elementary step CH2CH* + * → CH2* + CH* on Ru(0001) by harmonic transition-state theory on rev-vdW-DF2 (remark: this method missed its lab check on barriers) => log10 of the forward rate constant in s⁻¹ at 200 °C 3.7, log10 of the forward rate constant in s⁻¹ at 300 °C 5.4, log10 of the forward rate constant in s⁻¹ at 400 °C 6.7, log10 of the reverse rate constant in s⁻¹ at 300 °C, per site at unit coverages 1.2
the reaction CH3NH* → CH2NH* + H* on Mo(111) by harmonic transition-state theory on r2SCAN+rVV10//rev-vdW-DF2 (remark: the same calculation in rev-vdW-DF2 missed its lab check on barriers) => log10 of the forward rate constant in s⁻¹ at 200 °C 6.5, log10 of the forward rate constant in s⁻¹ at 300 °C 7.5, log10 of the forward rate constant in s⁻¹ at 400 °C 8.3, log10 of the reverse rate constant in s⁻¹ at 300 °C, per site at unit coverages 4.4